Computed values

DD-PBE0 run on SiO2 (Ama2) finished: computed max. energy gap near EF = 10.56 eV, computed HOMO-LUMO energy gap ΔEHL = 10.56 eV [experiment: SiO2 (quartz, P3121): band gap = 9.0 eV (approximate)]
DFT-r2SCAN run on Sr2Ag4SnGe3 (P-4m2) finished: a-axis length = 4.450 angstrom, cell length c = 11.40 angstrom
DFT-HSE06 run on InAl5P4Sb2 (P3m1), Ga-on-Al substitution (site 1 of 5), sublattice concentration 1/15 finished: ΔE_sub = 0.5 eV
PBEsol+DMFT run on TaIrNiZn (I-4m2) finished: largest long-lived d-shell local moment in the paramagnetic state = 0.054 μ_B, maximum equal-time d-shell moment = 1.017 μ_B, quasiparticle mass enhancement = 1.151
BEEF-vdW run on WHfTe3S (Cm) finished: cell volume per atom = 27 A^3/atom
optB86b-vdW run on V3GaC2 (P6_3/mmc), neutral Ga vacancy, 48-atom simulation cell finished: density of states N(E) averaged over approximately EF ± 0.4 eV = 0.583 states/eV per atom
DFT (LDA) run on Hf3Nb3CoSb2 (P-62m) finished: cell volume per atom = 18 A^3/atom
DFT-HSE06 run on ordered Cd0.5Hg0.5S (Pna2_1), Se-on-S substitution (site 2 of 2), sublattice concentration 1/16 finished: computed max. energy gap near EF = 1.246 eV, computed HOMO-LUMO energy gap ΔEHL = 1.246 eV
DFT-r2SCAN run on ZrAg2In (110) (Fm-3m), film thickness 9.5 Å finished: work function φ = 4.5 eV
DFT-HSE06 run on Mo2NiAl5 (P4/mmm), neutral Ni vacancy, 32-atom supercell, elemental reference states (remark: doubtful: it includes the strain energy of another functional's geometry) finished: ΔEf = 0.2 eV
DFT-PBEsol run on TiNbGe (P4/nmm), Sc-on-Ti substitution, sublattice concentration 1/8 finished: density of states N(E) averaged over approximately EF ± 0.4 eV = 0.679 states/eV per atom
PBEsol+DMFT run on MnPt4Ni5 (P4/m), neutral Ni vacancy (next to 4 Ni and 8 Pt), 30-atom cell finished: largest long-lived d-shell local moment in the paramagnetic state = 3.668 μ_B, maximum equal-time d-shell moment = 3.809 μ_B
PET-MAD-S 1.6 (machine-learned potential) run on Sr2MgAu3Ga4 (P-4m2), neutral Au vacancy (5-fold site), 30-atom supercell, elemental reference states finished: ΔEf = 1.6 eV
HSEsol run on ordered Mg0.5Hg0.5S (010) (Pmc2_1), film thickness 21.0 Å finished: computed Eg (direct) = 2.240 eV
PBEsol+SOC run on URuB4 (Cmmm), (010) surface, 4.7 Å film (remark: doubtful: it includes the strain energy of another functional's geometry) finished: γ_surf = 3.2 J/m2
DFT (LDA) run on ordered MoSe0.75Te1.25 (Pm) (remark: doubtful: it includes the strain energy of another functional's geometry) finished: ΔEf = -0.4 eV per atom